{"formula": "ScLa2Y", "sg": "I-4m2", "xc": "PET-MAD-S 1.6 (machine-learned potential)", "volume [Å³/atom]": 33}
{"formula": "Pb4SiGe3", "sg": "P3m1", "case": "-1.5% (10-10) biaxial strain", "xc": "SevenNet-0 (machine-learned potential)", "volume [Å³/atom]": 33}
{"formula": "CsLiSnBr6", "sg": "P312", "xc": "DFT-PBEsol", "volume [Å³/atom]": 37}
{"formula": "KRbCa2AsSb", "sg": "P4mm", "xc": "r2SCAN+D4", "volume [Å³/atom]": 37}
{"formula": "Nb3W3Mo3MnFe2", "sg": "Imm2", "xc": "DFT-r2SCAN", "remark": "doubtful", "volume [Å³/atom]": 15}
{"formula": "CoPt2Ni", "sg": "C2/m", "xc": "DFT-r2SCAN", "volume [Å³/atom]": 13}
{"formula": "Mo4Ir3Rh", "sg": "I4/mmm", "xc": "DFT-r2SCAN", "volume [Å³/atom]": 15}
{"formula": "MgLuNO", "sg": "P4/mmm", "xc": "DFT-r2SCAN", "volume [Å³/atom]": 12}
{"formula": "RuPtCuAl3", "sg": "I4/mmm", "xc": "TM", "volume [Å³/atom]": 13}
{"formula": "NaMgAsO4", "sg": "I-4", "xc": "r2SCAN+D3(BJ)-ATM", "volume [Å³/atom]": 15}
{"formula": "Sn3C5", "sg": "P-43m", "xc": "DFT-HSE06", "volume [Å³/atom]": 13}
{"formula": "Sc2InAlC", "sg": "P4/mmm", "xc": "DFT-PBEsol", "volume [Å³/atom]": 17}